DFT results

Within r²SCAN+rVV10, EtCOOH adsorbed on amorphous SiO2 with 4.1 Si-CH3 per nm² (undissociated, 0.69 molecules/nm²) (remark: not checked against measurements; one small patch, and a learned potential made the glass; at best metastable, as a reacted form is lower in r2SCAN+rVV10) is found to have a ΔE_ads (negative means binding) of -0.63 eV.

An O atom (of a hydroxyl; neighbours Ga at 1.95 Å (which has 4 O), In at 2.24 Å (6 O), In at 2.57 Å (5 O); H at 0.969 Å; 0.97 Å from the defect) at interstitial H (charge +1; as a hydroxyl; nearest metals Ga at 2.5 Å, In at 2.6 Å, In at 2.8 Å, Zn at 2.8 Å and Ga at 2.8 Å) in glassy InGaZnO4 was studied in LAK ΔSCF on r²SCAN geometries (remark: a learned potential made the glass; without the cell's charged background, about 0.2 eV higher per unit of positive charge), where its XPS chemical shift ΔE_b of the O 1s level relative to its mean in the defect-free film equals 2.02 eV.

A surface Al atom (bonded to 6 Ni and 2 Al, and to Cl of the adsorbate; 0.2 Å above the adsorbate-free surface's top heavy atom; one of 4 alike) beside intact adsorbed WCl5 on clean NiAl(110) (surface concentration Γ = 1.08 nm⁻²) was studied in r²SCAN ΔSCF on r²SCAN+rVV10 geometries (remark: its lab check passed, but had no case like this; may include a change of magnetic state), where its Al 2p3/2 BE shift from the substrate signal equals 0.44 eV and its final-state contribution to the Al 2p3/2 core-level shift relative to the substrate peak equals -0.10 eV.

Mo(CO)6 adsorbed on (0001) face of 4H-SiC with a single OH on every outermost silicon (0.98 nm² surface unit cell, gas-phase pressure of 10 Pa) was studied in transition-state theory on ωB97M-V//r²SCAN+rVV10 (remark: not checked against measurements; on the hexagonally stacked one of this polytype's two terraces), where its log10 of the fractional coverage of physisorbed or chemisorbed intact molecules in equilibrium with the gas at 250 °C, not counting reactions equals -9.3.

Within DFT (r2SCAN), a pair made of nitrogen-site oxygen and nitrogen-site carbon in β-Si3N4 (charge state 0, N site with 3 Si neighbours at 1.73–1.74 Å and N site with 3 Si neighbours at 1.73 Å) (remark: such values missed their lab check) is found to have an initial-state N 1s core-level binding-energy shift relative to the perfect crystal, averaged over 2 atoms 2.5 Å from the defect center of 0.02 eV, a N 1s binding energy shift relative to defect-free bulk in the initial-state approximation (single atom 3.2 Å from the defect centre) of 0.12 eV, an initial-state N 1s ΔBE referenced to the defect-free host (1 atom, distance to defect center 3.6 Å, algebraic minimum over 2 nonequivalent sites at that distance) of -0.25 eV, a N 1s BE(defective) − BE(pristine), initial state only, 2-atom mean for the higher-valued of 2 kinds of site at 3.6 Å from the defect centre of 0.28 eV, a N 1s binding energy shift relative to defect-free bulk in the initial-state approximation (single atom 3.7 Å from the defect centre) of -0.25 eV and an initial-state N 1s core-level binding-energy shift relative to the perfect crystal, averaged over 2 atoms 4.0 Å from the defect center of 0.28 eV.

Within PBE0-D3(BJ)//ωB97X-D3(BJ), gaseous Mo(O)HCl (name: chlorohydridooxomolybdenum) (remark: the singlet is spin-contaminated, so the true gap is probably about twice this) is found to have an electronic energy difference (singlet minus triplet) of 0.33 eV.

Within DD-r²SCAN, a native zirconium interstitial in monoclinic ZrO2 (P21/c) (global-minimum configuration found for each charge state) (remark: not checked against measurements) is found to have a (3+/2+) level relative to the valence band maximum of 4.12 eV, a pressure coefficient of ε(+3/+2) − E_V of -19 meV/GPa and a pressure dependence of the (+3/+2) level depth below E_C, d(E_C − E_T)/dP of 21 meV/GPa.

e + CHF2CF2CHF2 → F + CHF2CFCHF2+ + 2e (dissociative ionization, gas phase) (parent molecule: 1,1,2,2,3,3-hexafluoropropane) was studied in r²SCAN-D4//ωB97X-D3(BJ), where its 0 K thermochemical limit for the reaction equals 14.33 eV.

The reaction Zn* + 2 Hacnac(g) → Zn vacancy holding 2 H + Zn(acnac)2(g) (acnac = 4-iminopent-2-en-2-olate) at a top Zn atom (originally bonded to 3 O) on clean (10-10)-oriented slab of wurtzite ZnO (surface unit cell of 1.34 nm²) was studied in HSE06-D3(BJ)//r²SCAN+rVV10 (remark: r2SCAN+rVV10 missed its lab check on which materials etch), where its ΔE_overall per atom removed equals -0.68 eV.

the aqueous reaction CH3C(O)OOH + Si(GeH3)4 → CH3COOH + Si(GeH3)3(OGeH3) (undissociated molecules at 1 mol/L in pure water, no explicit solvent) was studied in LC-ωPBE-D3(BJ)/SMD//B3LYP-D4 (remark: checked against only a few measurements), where its reaction Gibbs energy Δ_rG at 25 °C equals -396.5 kJ/mol.

the transition state for gas-phase ligand exchange between AlH(CH3)2 and SiH2Cl2 to give AlH2(CH3) and SiHCl2CH3 (singlet pathway) was studied in ωB97X-D3(BJ), where its forming Si–C bond length equals 2.20 Å and its Mayer bond order (MBO) of the Si–C bond being formed equals 0.59.

Within DFT (r2SCAN), a Ga atom (bonded to 5 O; 2.85 Å from the defect) at interstitial H (charge +1; as a hydroxyl; nearest metals Ga at 2.2 Å, Ga at 2.3 Å, Ga at 2.6 Å, Ga at 2.9 Å and Ga at 2.9 Å) in amorphous Ga2O3 (remark: not checked against measurements; a learned potential made the glass; includes a lasting rearrangement of the glass; without the cell's charged background, about 0.2 eV higher per unit of positive charge; with the core hole its sign may differ) is found to have an initial-state gallium 1s core-electron binding energy minus its mean value in the film without defects of -0.17 eV and an initial-state Ga 1s core-level shift (CLS) from the same atom's binding energy in the pristine structure of 0.02 eV.